Computed values

When F substituting for C paired with O at an interstitial site (F_C–O_i) in 4H-SiC (4H polytype, charge 0, spin 1/2, on the quasi-cubic site of C, about Cs symmetry, nucleus: C with 4 Si at 1.87 to 1.89 Å, 4.54 Å from the atom with the most spin, mean of 2 alike) is calculated with DD-PBE0 on HSE06 geometries (remark: probably depends on the cell's size), the A_iso(¹³C) is 16.7 MHz, the dipolar part of the ¹³C hyperfine interaction, (A∥ − A_iso)/2 is 0.43 MHz and the ∫(ρ↑ − ρ↓) dV over the atom's Voronoi cell is 0.007 electrons.
When a substitutional N dopant (NC) in cubic diamond (C) (charge 0, spin 1/2, about C3v symmetry, nucleus: C with 4 C at 1.54 to 1.55 Å, 2.52 Å from the atom with the most spin, mean of 6 alike) is calculated with DD-PBE0 on HSE06 geometries, the A_iso(¹³C) is 9.16 MHz, the dipolar part of the ¹³C hyperfine interaction, (A∥ − A_iso)/2 is 1.14 MHz and the ∫(ρ↑ − ρ↓) dV over the atom's Voronoi cell is 0.009 electrons.